Computed values

Within r2SCAN+rVV10, rhodium(V) fluoride (space group No. 15) (remark: Some of its fitted couplings may be false, so none of these values can be relied on) is found to have a mean spins with what they induce (Rh) of 2 μB.
SrNi2(AsO4)2·2H2O (space group No. 12) was studied in r2SCAN+U, where its mean spins with what they induce (Ni) equals 2 μB.
Within r2SCAN+U+rVV10, Mn(H2PO4)2·2H2O (space group No. 14) is found to have a mean spins with what they induce (Mn) of 5 μB.
C2H8MnN10 (space group P21) was studied in DFT (r2SCAN), where its mean spins with what they induce (Mn) equals 4.93 μB.
Within DFT (r2SCAN), IrO4Rb4 (space group No. 12) is found to have a mean spins with what they induce (Ir) of 3 μB.
Within r2SCAN+U, F5FeY (space group No. 15) is found to have a mean spins with what they induce (Fe) of 4 μB.
Within DFT (r2SCAN), Ba2MnTe3 (space group No. 62) is found to have a mean spins with what they induce (Mn) of 4.93 μB.
Cl9LiMn2Tl3 (space group No. 164) was studied in DFT (r2SCAN), where its mean spins with what they induce (Mn) equals 4.49 μB.
Al8Mn4Sc (space group No. 139) was studied in DFT (r2SCAN) (remark: With all its spins parallel, the crystal lies 22 meV per spin above this order in r2SCAN, which is far less than in the model. So its spins don't follow the model, and none of these values can be relied on), where its mean spins with what they induce (Mn) equals 2.34 μB.
Within r2SCAN+U, CrF5Sc (space group No. 14) is found to have a mean spins with what they induce (Cr) of 4 μB.
Ba3CrO9Ti2 (space group No. 12) was studied in r2SCAN+U, where its mean spins with what they induce (Cr) equals 2 μB.
Within DFT (r2SCAN), IrNiRh2 (space group No. 139) is found to have a mean spins with what they induce (Ni) of 1.05 μB.
Cs2GdNaP2 (space group No. 72) was studied in r2SCAN+rVV10, where its mean spins with what they induce (Gd) equals 7 μB.
K2NaCrBr6 (space group P21/c) was studied in r2SCAN+U+rVV10, where its mean spins with what they induce (Cr) equals 3 μB.
CaFeO3 (space group Pnma) was studied in DFT (r2SCAN), where its mean spins with what they induce (Fe) equals 3.93 μB.
K4Mn3SnCl12 (space group Im-3m) was studied in r2SCAN+U+rVV10, where its mean spins with what they induce (Mn) equals 5 μB.